DFT results

TASK gives KBaScMoO6 [P42/mmc] a calculated Eg^dir − Eg (TASK) of 0.00 eV.

r²SCAN predicts that PtRu3 [R-3m] (treated as non-magnetic) has a bulk modulus B0 of 317 GPa.